Computed values

With DFT-LDA, we obtain for a sheet of SbI3 a directional harmonic mean hole mass ⟨1/m_h*⟩⁻¹ of 1.092 m_0.
With r²SCAN+rVV10, we obtain for Mn2STe [Pm] (+1.5% [100] uniaxial strain, lateral dimensions fixed) a directional harmonic mean hole mass ⟨1/m_h*⟩⁻¹ of 0.786 m_0 and a maximum atom-resolved spin moment of 4.111 μ_B.
With DFT-LDA, we obtain for β-Zn2V2O7 a directional harmonic mean hole mass ⟨1/m_h*⟩⁻¹ of 1.806 m_0.
With GGA-PBEsol, we obtain for a sheet of W2Mo2S7Se (remark: doubtful) a directional harmonic mean hole mass ⟨1/m_h*⟩⁻¹ of 0.489 m_0.
With GGA-PBEsol, we obtain for MgCd2HgTe4 [Cm] (+2.4% [001] uniaxial strain, lateral dimensions fixed) a directional harmonic mean hole mass ⟨1/m_h*⟩⁻¹ of 0.159 m_0, an elastic strain energy of 3.387 meV per atom and a tension-positive uniaxial stress of 1.428 GPa.
Calculations on Bi2FeAlO6 [R3] with vdW-DF-C09 (remark: doubtful) yield a directional harmonic mean hole mass ⟨1/m_h*⟩⁻¹ of 4.707 m_0.
Calculations on BaSrTiPbO6 [Pmm2] ((001) plane strained biaxially by +2.4%, remaining dimensions unchanged) with GGA-PBE (remark: doubtful) yield a directional harmonic mean hole mass ⟨1/m_h*⟩⁻¹ of 1.440 m_0.
With GGA-PBEsol, we obtain for AlZnInO4 [R3m] a directional harmonic mean hole mass ⟨1/m_h*⟩⁻¹ of 2.178 m_0.
Calculations on Na2H2OSe [Pm] (under 4 GPa pressure) with PBE+D3(BJ) yield a directional harmonic mean hole mass ⟨1/m_h*⟩⁻¹ of 0.789 m_0.
Calculations on NaHSeO4 [P21/c] with LAK (remark: doubtful) yield a directional harmonic mean hole mass ⟨1/m_h*⟩⁻¹ of 6.352 m_0.
Calculations on Sc3In2AlN6 [P3m1] (biaxially strained by +1.5% in the (0001) plane) with GGA-PBEsol yield a directional harmonic mean hole mass ⟨1/m_h*⟩⁻¹ of 0.585 m_0, an elastic strain energy of 6.938 meV per atom and a half-trace of the in-plane stress tensor (compression negative) of 6.692 GPa.
Calculations on ScInN2 [P-3m1] with DFT-LDA yield a directional harmonic mean hole mass ⟨1/m_h*⟩⁻¹ of 0.409 m_0.